{"formula": "β-Si3N4(10-10) with a mixed termination of 4.5 NH2 nm⁻² and 4.5 NH nm⁻²", "case": "etch step (*N)2SiF2 + HF(g) + HF(g) → (*N)SiF3 + *NH + HF(g) (HF breaking the Si-N back bond, with a second HF as the proton's relay; once the site has reacted with 1 HF), 1.32 nm² slab model", "xc": "r²SCAN+rVV10", "remark": "not checked against measurements; a proton is already shared or passed in the adsorbed state", "E_coads (both molecules before reaction, negative when bound) [eV]": -1.92}
{"formula": "amorphous SiO2 with 2.1 OSiMe3 and 2.1 OH per nm²", "case": "etch step (*O)3Si(OSi(CH3)3) + HF(g) + HF(g) → (*O)3SiF + HF(g) + Si(CH3)3(OH)(g) (HF replacing OSi(CH3)3, with a second HF as the proton's relay), at the Si that starts bonded to O at 1.59, O at 1.61, O at 1.65 and O at 1.65 Å, whose 1.59 Å bond breaks, 1.45 nm² cell", "xc": "rev-vdW-DF2//r²SCAN+rVV10", "remark": "not checked against measurements; one patch of a glass that a learned potential made; one site of one small amorphous model", "E_coads (both molecules before reaction, negative when bound) [eV]": -0.90}